We ran GFN1-xTB (tight binding) on B4P3N in Imm2 (+3% biaxial strain in the (010) plane) (remark: without LO-TO splitting) and found that its highest Γ-point phonon frequency is 916 1/cm.